First-principles data

According to DFT (PBEsol), NbInO2S2 [P21, No. 4] (+0.8% biaxial strain in the (001) plane) has an E_strained − E_unstrained of 0.840 meV/atom and a mean in-plane normal stress in the tension-positive convention of 1.282 GPa. According to SevenNet-0 (machine-learned potential), Ti4LaBa2NaO12 [P4/mmm, No. 123] (remark: without LO-TO splitting) has a highest phonon wavenumber at q = 0 (without LO–TO splitting) of 781 cm-1. According to DFT (PBE), Ag2Li [P-62m, No. 189] (-3.6% uniaxial strain along [1-100]) has a volume of 16.5 Å³ per atom. According to r2SCAN meta-GGA, chromium niobate (CrNbO4) [I41md, No. 109] has a max. atomic spin moment m_s of 2.870 Bohr magnetons. According to HSE03, VNbO4 [Cmmm] (spins ferromagnetic) has a net spin moment of 0.33 Bohr magnetons per atom. At the MACE-MPA-0 (machine-learned potential) level, Sn3TiS8 [R-3m, No. 166] shows a Voigt–Reuss–Hill shear modulus of 26.59 GPa, an E_Hill of 67.38 GPa, an elastic stiffness coefficient c11 of 91.12 GPa, an elastic stiffness coefficient c12 of 30.46 GPa, an elastic stiffness coefficient c13 of 25.70 GPa and an elastic stiffness coefficient c33 of 88.04 GPa. At the SevenNet-l3i5+D3(BJ) (machine-learned potential) level, γ-germanium nitride shows an energy relative to the P63/m phase of 60.67 meV/atom. According to DFT-LDA, SnTiBa2O6 [Fm-3m, No. 225] (at 9 GPa) has a theoretical E_g of 3.31 eV. According to DFT (PBE), Ni2Fe3 [C2/m, No. 12] (-1.5% uniaxial strain along [001]) has a lattice parameter a of 11.74 angstrom, a cell parameter along the b axis of 4.027 angstrom, a lattice parameter c of 2.430 angstrom, a mass density of 8.318 g/cc, an average nearest-neighbour interatomic distance of 2.430 angstrom and a minimum first-shell coordination distance d_min of Fe of 2.430 angstrom. At the DFT (PBE) level, Zn3CdMgSe5 [R3m, No. 160] shows a ΔE_f of -0.78 eV/atom. At the HSE06@PBE level, NbTaLi2O6 [R3, No. 146] shows a theoretical E_g of 5.46 eV. According to PBE+U, FeRbAs3O9 [P-6c2, No. 188] has a net spin moment of 0.00 Bohr magnetons per atom.